compound, symmetry, case, theory, remark, result
H₂S adsorbed on α-cristobalite SiO₂(101) with 4.9 NH₂ per nm², -, "undissociated, 0.61 molecules/nm²", RPBE-D3//r2SCAN+rVV10, "not checked against measurements; the surface is metastable, as it has a lower form", "electronic adsorption energy ΔE_ads, exothermic negative -0.46 eV"
amorphous InGaZnO₄ generated with a cooling rate of 270 K/ps, -, "In atom (neighbours O at 2.01, 2.11, 2.15, 2.19 and 2.37 Å; nearest metal Ga at 3.00 Å; 2.38 Å from the defect) at an O vacancy (charge +2; the missing O was bonded to 1 In, 1 Ga and 2 Zn; nearest metals Ga at 2.2 Å, In at 2.4 Å, Zn at 2.7 Å, Zn at 2.9 Å and Ga at 3.3 Å)", HSE06 ΔSCF on r2SCAN geometries, "not checked against measurements; a learned potential made the glass; without the cell's charged background, about 0.2 eV higher per unit of positive charge", core-electron binding energy shift ΔCEBE of In 3d from the In mean in the defect-free film 0.88 eV
tetragonal hafnium oxide, P4₂/nmc, Cr-on-Hf substitution (CrHf), r2SCAN, -, number of unpaired electrons per defect of charge +2 0.0; number of unpaired electrons per defect of charge +1 1; number of unpaired electrons per defect of charge 0 2; number of unpaired electrons per defect of charge -1 3; number of unpaired electrons per defect of charge -2 4
*MoO₂Cl₂ → *MoO₂Cl + *Cl on Mo(110) predosed with silicon to 10.7 atoms nm⁻², -, in-plane cell area 1.12 nm², rev-vdW-DF2, -, Mo-Cl bond length in the transition state (breaking bond) 3.19 Å; modulus of the imaginary harmonic frequency of the transition structure on a rigid slab 46 1/cm; total net Bader charge of the adsorbed species in the TS geometry -1.51 e; zero-point vibrational energy correction to the forward reaction barrier -0.01 eV
"a 5-atom Cu cluster on Ru(0001), with a full layer of H in fcc hollows", -, "lowest form found, unreacted with the surface", RPBE, the same calculation in r2SCAN+rVV10 missed its lab check; rests on an intact structure that is metastable against reacting with the surface, "energy required to detach a single atom from the cluster onto the bare surface as an isolated adatom 0.40 eV; E_frag (3 + 2 atoms, fragments adsorbed) 0.76 eV"
"biaxially strained Cl-covered Si(001)-(2×1), ε = −3.0%", -, "reaction H(g) + Cl* → HCl(g) (abstraction by a radical) at a surface Si atom, A = 2.22 nm² per surface cell", HSE06-D3(BJ)//r2SCAN+rVV10, not checked against measurements, "ΔE_ads before reaction (negative if bound) -0.02 eV; reaction energy from separated reactants to separated products -0.34 eV; reaction energy ΔE, separated reactants → adsorbed products (before desorption) -0.57 eV; energy cost of desorbing the gaseous product from the surface 0.24 eV"
w-Al₀.₆₇Sc₀.₃₃N:Ga with Ga at 8.33% of cation sites, -, "(0001) film, ε_xx = ε_yy = +3%, single SQS cell (Al₂₈Sc₁₆Ga₄N₄₈), lowest unconstrained switching pathway found, 48 f.u. switched", PBEsol, not checked against measurements, polarization switching barrier 39.6 meV per formula unit